DFT results

Crystal	Theory	Remark	Result
the reaction BHF2* → BHF* + F* on W(110)	harmonic transition-state theory on rev-vdW-DF2	this method missed its lab check on barriers	log10 of the forward rate constant in s⁻¹ (200 °C) 10.1; log10 of the forward rate constant in s⁻¹ (300 °C) 10.7; log10 of the forward rate constant in s⁻¹ (400 °C) 11.0; log10 of the backward rate constant in s⁻¹ (300 °C, per site at unit coverages) 7.0; log10 of the reaction probability per collision from the gas (300 °C) 0.0
gas-phase dissociation GeCl4(PMe3)⁻ → GeCl3(PMe3) + Cl⁻	ωB97M-V//ωB97X-D3(BJ)	not checked against measurements	dissociation energy at 0 K 1.42 eV